Simulation summary

crystal & symmetry & theory & result \\
\hline
Zr-V-Mn compound Zr₂V₃Mn & R-3m & r2SCAN meta-GGA & interband ε2 (3 eV) 17; interband ε2 (5 eV) 10 \\
Y4Ru3Rh & P4/mmm & r2SCAN meta-GGA & interband ε2 (0.5 eV) 35; interband ε2 (0.75 eV) 19; interband ε2 (1 eV) 12; interband ε2 (1.25 eV) 10; interband ε2 (1.5 eV) 10; interband ε2 (2 eV) 11 \\
Rh-Ga-Al compound Rh₅Ga₂Al & Pbam & r2SCAN meta-GGA & interband ε2 (3 eV) 13; interband ε2 (5 eV) 6.3 \\
Zr-Pd-Ag compound Zr₂Pd₂Ag & P4/mbm & r2SCAN meta-GGA & interband ε2 (3 eV) 14; interband ε2 (5 eV) 9.4 \\
Zr₃SnN₂ (zirconium tin nitride) & P6₃/mmc & r2SCAN meta-GGA & interband ε2 (3 eV) 11; interband ε2 (5 eV) 6.1 \\
La-Mg-Ag compound La₂Mg₆Ag & C2/m & r2SCAN meta-GGA & interband ε2 (0.5 eV) 68; interband ε2 (0.75 eV) 55; interband ε2 (1 eV) 37; interband ε2 (1.25 eV) 31; interband ε2 (1.5 eV) 27; interband ε2 (2 eV) 18 \\
Mn₄ZnAlC₂ (manganese zinc aluminum carbide) & P-6m2 & r2SCAN meta-GGA & interband ε2 (3 eV) 14; interband ε2 (5 eV) 12 \\
Ta-V-Mn compound Ta₂V₃Mn & P6₃/mmc & r2SCAN meta-GGA & interband ε2 (0.5 eV) 47; interband ε2 (0.75 eV) 43; interband ε2 (1 eV) 45; interband ε2 (1.25 eV) 39; interband ε2 (1.5 eV) 41; interband ε2 (2 eV) 36 \\
Rh4BiSb12 & Im-3 & r2SCAN meta-GGA & interband ε2 (3 eV) 27; interband ε2 (5 eV) 8.5 \\
La-Ru-In compound La₅RuIn & P4/mmm & r2SCAN meta-GGA & interband ε2 (0.5 eV) 85; interband ε2 (0.75 eV) 50; interband ε2 (1 eV) 38; interband ε2 (1.25 eV) 36; interband ε2 (1.5 eV) 28; interband ε2 (2 eV) 20 \\
Ti-Nb-Zn compound Ti₅NbZn₂ & I4/mmm & r2SCAN meta-GGA & interband ε2 (0.5 eV) 65; interband ε2 (0.75 eV) 51; interband ε2 (1 eV) 35; interband ε2 (1.25 eV) 25; interband ε2 (1.5 eV) 23; interband ε2 (2 eV) 22 \\
Pt-Al-Sn compound Pt₂AlSn₄ & R-3m & r2SCAN meta-GGA & interband ε2 (3 eV) 15; interband ε2 (5 eV) 6.8 \\
BaPd₂P₄ (barium palladium phosphide) & I4/mmm & r2SCAN meta-GGA & interband ε2 (3 eV) 6.4; interband ε2 (5 eV) 8.6 \\
Yb-Ga-Al compound YbGaAl & P6₃/mmc & r2SCAN meta-GGA & interband ε2 (3 eV) 13; interband ε2 (5 eV) 6.5 \\
ScMoB₂ (scandium molybdenum boride) & Amm2 & r2SCAN meta-GGA & interband ε2 (0.5 eV) 21; interband ε2 (0.75 eV) 7.9; interband ε2 (1 eV) 2.8; interband ε2 (1.25 eV) 5.7; interband ε2 (1.5 eV) 12; interband ε2 (2 eV) 17 \\
Cu-Ag-In compound CuAg₈In₂ & C2/m & r2SCAN meta-GGA & interband ε2 (0.5 eV) 87; interband ε2 (0.75 eV) 44; interband ε2 (1 eV) 26; interband ε2 (1.25 eV) 14; interband ε2 (1.5 eV) 9.0; interband ε2 (2 eV) 8.5 \\
CaRh₆SiAs₃ & P-6m2 & r2SCAN meta-GGA & interband ε2 (0.5 eV) 45; interband ε2 (0.75 eV) 37; interband ε2 (1 eV) 23; interband ε2 (1.25 eV) 24; interband ε2 (1.5 eV) 23; interband ε2 (2 eV) 20 \\
Ba-Mg-In compound BaMg₅In₂ & Immm & r2SCAN meta-GGA & interband ε2 (3 eV) 11; interband ε2 (5 eV) 2.0 \\
Sr₂Ni₂Sn₂N (strontium nickel tin nitride) & C2/m & r2SCAN meta-GGA & interband ε2 (0.5 eV) 52; interband ε2 (0.75 eV) 30; interband ε2 (1 eV) 20; interband ε2 (1.25 eV) 17; interband ε2 (1.5 eV) 14; interband ε2 (2 eV) 12 \\
Mg-In-Al compound Mg₅InAl & P4/mmm & r2SCAN meta-GGA & interband ε2 (0.5 eV) 117; interband ε2 (0.75 eV) 50; interband ε2 (1 eV) 30; interband ε2 (1.25 eV) 36; interband ε2 (1.5 eV) 52; interband ε2 (2 eV) 21 \\
La₄Bi₂N₂S & C2/m & r2SCAN+rVV10 & interband ε2 (0.5 eV) 3.2; interband ε2 (0.75 eV) 3.3; interband ε2 (1 eV) 3.9; interband ε2 (1.25 eV) 3.1; interband ε2 (1.5 eV) 3.1; interband ε2 (2 eV) 4.2 \\
In-Sn compound In₃Sn₂ & R-3m & r2SCAN meta-GGA & interband ε2 (3 eV) 6.0; interband ε2 (5 eV) 1.1 \\
La2MgNi3As4 & P-4m2 & r2SCAN meta-GGA & interband ε2 (3 eV) 12; interband ε2 (5 eV) 9.7 \\
BaTaP & P4/nmm & r2SCAN+rVV10 & interband ε2 (3 eV) 11; interband ε2 (5 eV) 6.4 \\